Computed values

formula & symmetry & system & method & remark & result \\
\hline
ZrNi5B2 & Immm & (100) surface, 8.4 Å film & r2SCAN & - & specific surface energy 2.6 J m-2 \\
rhombohedral V$_{2}$O$_{3}$ & - & Li at the vanadium position (Li$_{V}$), 1 in 16 & PBEsol & doubtful & substitutional energy -0.3 eV \\
hexagonal-diamond Ge & P6$_{3}$/mmc & substitutional Mn (Mn$_{Ge}$), 1 in 48 & PBEsol & doubtful: the k-mesh, or the interpolation on it, may be too coarse & net spin magnetic moment per cell 3.009 μB; maximum site-projected spin moment 3.097 μB \\
Sc4GeSe3 & I4/mmm & - & mBEEF & - & density of states within about 0.4 eV of the Fermi energy 0.408 states/eV per atom \\
WAl$_{5}$ & P6$_{3}$22 & Re at the W position (Re$_{W}$), 25% Re & LDA & - & density of states within about 0.4 eV of the Fermi energy 0.203 states/eV per atom \\
SrLa$_{2}$P(11$\bar{2}$0) surface & R3m & 8.1 Å film & r2SCAN & - & density of states within about 0.2 eV of the Fermi energy 1.281 states/eV per atom \\
HfLi$_{3}$AuHg & P3m1 & - & vdW-DF-cx & - & theoretical band gap 0.0 eV \\
Ge$_{4}$SiC & I$\bar{4}$m2 & Ga at the Ge position (Ga$_{Ge}$) (next to 2 C and 2 Ge), 1 in 20 & PBEsol & - & density of states within about 0.4 eV of the Fermi energy 0.149 states/eV per atom \\
Tl$_{2}$MnSnTe$_{4}$(100) surface & I$\bar{4}$2m & 4.2 Å film & HSE06 & not the ground state & E$_{vac}$ − E$_{CBM}$ 4.3 eV \\
PdPtNi$_{2}$Si$_{2}$ & P2$_{1}$/m & - & PBEsol & - & density of states within about 0.4 eV of the Fermi energy 0.198 states/eV per atom \\
LuNi$_{4}$Cd & F$\bar{4}$3m & neutral Ni-on-Cd antisite defect (Ni$_{Cd}$), 24-atom cell, from the pure elements & r2SCAN & - & defect formation energy 0.9 eV \\
Ta3WIr4 & Pmmm & - & HSE06 & - & density of states within about 0.4 eV of the Fermi energy 0.469 states/eV per atom \\